Computed values

a free-standing (001) film of 6 cation layers cut from monoclinic (P21/c) ZrO2 (2×1 cell, bare, doped with 1 Ca for Zr and 1 O vacancy per 54 Å² cell, dopants in the middle layers) was studied in LDA on r2SCAN+rVV10 geometries (remark: not checked against measurements; the doped film is only metastable), where its solution energy per Ca, taking up rock-salt CaO and giving off monoclinic ZrO$_{2}$ equals 0.951 eV per Ca and its magnitude of the doping-induced change in the vacuum-level step equals 0.41 eV. Within PBEsol on r2SCAN+rVV10 geometries, a freestanding (100)-oriented HfO$_{2}$ thin film 6 cation layers thick, cut from the ferroelectric orthorhombic Pca2_1 phase (polarization axis c, 1×2 in-plane supercell, no surface passivation, 1 Hf replaced by Ca plus 1 O vacancy per 51 Å², substitution in the cation layer nearest the surface) (remark: not checked against measurements; the doped film is only metastable) is found to have a solution energy per Ca, taking up rock-salt CaO and giving off monoclinic HfO$_{2}$ of -0.224 eV per Ca and a change in vacuum-level offset upon doping (face nearer the dopants minus far face) of -0.87 eV.